Calculated properties

thermal Mo ALD on Mo(110) with Mo((CH₃)₃CN)2(N(CH₃)₂)2 as the precursor and then H₂O as the co-reactant, doses: 10 Pa for 2 s then 100 Pa for 10 s, with 5 s purges
functional: a mean-field microkinetic model on r²SCAN+rVV10//rev-vdW-DF2 (worse than guessing on published processes)
remark: this model missed its lab check; the model has no sink for the precursor's carbon, so any that stays limits growth; saturation is unsure, as dense layers rebuild the surface; no growth of Mo, with solid MoC favoured; that may be false, as this functional puts deposition too far uphill
net Mo growth per cycle (300 °C): 0.00 atoms/nm²

thermal ALD of MoSi2 on Si-terminated tetragonal MoSi2(112) from MoH2Cp2, then Si3H8, doses: 10 Pa for 2 s then 100 Pa for 10 s, with 5 s purges
functional: a mean-field microkinetic model on r²SCAN+rVV10//rev-vdW-DF2 (worse than guessing on published processes)
remark: this model missed its lab check; growth from the precursor alone may be false; the model has no sink for the precursor's carbon, so any that stays limits growth; saturation is unsure, as dense layers rebuild the surface; no growth of MoSi2; that may be false, as this functional puts deposition too far uphill
net Mo growth per cycle (100 °C): 0.00 atoms/nm²
net Si growth per cycle (100 °C): 0.00 atoms/nm²
net Mo growth per cycle (200 °C): 0.00 atoms/nm²
net Si growth per cycle (200 °C): 0.00 atoms/nm²

thermal ALD cycle MoOCl₄ → purge → Si₂Cl₆ → purge → H₂ → purge for Mo₅Si₃ on the Si-terminated (110) surface of Mo₅Si₃, doses: 10 Pa for 2 s then 100 Pa for 10 s then 100 Pa for 10 s, with 5 s purges
functional: a mean-field microkinetic model on RPBE//rev-vdW-DF2 (worse than guessing on published processes)
remark: this model missed its lab check; some by-products' volatility is assumed; saturation is unsure, as dense layers rebuild the surface; etching; that may be false, as this functional puts deposition too far uphill; etching may be this functional's error
net Mo growth per cycle (300 °C): -1.1 atoms/nm²
net Si growth per cycle (300 °C): -0.67 atoms/nm²